Simulation summary

Crystal, Symmetry, Case, Method, Remark, Axial ⁹¹Zr hyperfine coupling b (A∥ = a + 2b) [MHz]
m-zirconium(IV) oxide, -, "Bi_Zr, charge 0, spin 1/2, about C1 symmetry, nucleus: Zr with 7 O at 2.05 to 2.28 Å, 3.95 Å from the atom with the most spin", r2SCAN on HSE06 geometries, this charge is never the stable one; the isotropic part lacks core polarization; in a test radical the isotropic part was over 25% off the all-electron value, -1.26
ordered Hf0.5Zr0.5O2, "Pc, no. 7", "Ga_Hf-V_O, polar orthorhombic phase, Hf and Zr in alternate (001) planes, charge +2, spin 1/2, on the O site with 2 Hf and 1 Zr at a mean 2.11 Å, about C1 symmetry, nucleus: Zr with 7 O at 2.02 to 2.32 Å, 2.32 Å from the atom with the most spin", HSE06, the isotropic part lacks core polarization, 0.44